DFT results

| crystal | space group | system | method | remark | result |
|---|---|---|---|---|---|
| Sn4GeSi3 | R3m | neutral Si vacancy (next to 3 Si and 1 Sn), 32-atom cell | DFT-HSE06 | doubtful: the average over energy may be far from the value at the Fermi level itself, and can even change the other way | density of states within about 0.4 eV of the Fermi level 0.212 states/eV per atom |
| In3Ga2P5 | Imm2 | (010) surface, 10.1 Å film | WC | - | ionization potential 5.04 eV |